r²SCAN+rVV10 gives the band of the antisymmetric Si-C stretch of CH3 bonded to Si (mixed with the motion of the slab's own bonds; rock of CH3 bonded to Si; 2 modes per cell) at the reacting site before the step O-SiMe3* + SiCl4 → O-SiCl3* + SiMe3Cl (earlier: SiMe3(NMe2) binds at O-H and loses NMe2 as HNMe2) on α-cristobalite SiO2(101) with a single-silanol density of 4.9 nm⁻² (simulation cell of 1.6 nm²) an average length of the stretching bonds of 1.859 angstrom and a Cartesian force constant of the bonded pair projected onto the bond axis of 15.3 eV/Å².